zirconium silicate (I4$_1$/amd), silicon-site phosphorus, q = -2, S = 1/2, approximately C1 symmetry / r2SCAN on HSE06 geometries (remark: this charge is never the stable one) / sum of O atomic spin populations 0.36 electrons / sum of P atomic spin populations 0.48 electrons / sum of Si atomic spin populations 0.04 electrons / sum of Zr atomic spin populations 0.12 electrons